Simulation summary

When an ultrathin sheet of tungsten(IV) telluride (bilayer, 180° twist, Te above a hollow site) is calculated with rev-vdW-DF2, the theoretical VBM–CBM gap is 1.1 eV. When ferroelectric LiTaO3 (R3c) is calculated with DFT (PBEsol) (remark: doubtful), the electron effective mass m* is 0.93 mₑ. We ran SCAN on an ultrathin sheet of HfSTe and found that its work function Φ is 4.6 eV. We ran rev-vdW-DF2 on an ultrathin sheet of indium(II) selenide (bilayer, 180° twist, Se on top of In) and found that its interlayer binding energy Eb of the two sheets is 0.259 J m-2. We ran DFT (PBE) on the platinum palladium telluride PtPdTe4 (P2/m) and found that its density of electronic states g(E) within roughly 0.4 eV on either side of the Fermi level is 0.430 states/eV per atom. We ran r2SCAN+D3(BJ) on an ultrathin sheet of cuprous iodide (parallel bilayer, I-on-I stacking) and found that its CBM depth below vacuum is 2.6 eV. We ran r2SCAN meta-GGA on FeMoCo3Pt3 intermetallic (P-4m2) (1/1 superlattice) and found that its net spin moment is 1.1 μ_B/atom. When InGaSb2 (P3m1) (1 + 1 superlattice) is calculated with DFT (PBEsol), the maximum zone-centre vibrational frequency of the computational cell is 206.6 cm^-1. As measured, ZnTe (P63mc) has a = 4.31, c = 7.09 Å (hexagonal high-temperature form, high-temperature form, above 430 C). As measured, ZnTe (F-43m) has a density of 5.64 g/cm³ (300 K). When wurtzite ZnTe (P63mc) is calculated with DFT (PBE), the unit cell dimension a is 4.360 Å, the unit-cell parameter c is 7.175 Å, the D_calc is 5.426 g/cc, the mean nearest-neighbour (NN) spacing is 2.675 Å and the mean separation ⟨d⟩ between zinc and its 4 closest neighbors is 2.677 Å. We ran PBE+D3(BJ) on Sb4S2TeSeI4 (Pm) (2 + 2 superlattice) and found that its theoretical VBM–CBM gap is 1.1 eV. When MgGeAsP (I2_12_12_1) (1/1 superlattice) is calculated with DFT (PBEsol), the theoretical VBM–CBM gap is 1.2 eV. When an ultrathin sheet of Al2TeSe (parallel-stacked bilayer, Se on top of Te) is calculated with HSE06@PBE, the theoretical VBM–CBM gap is 2.0 eV.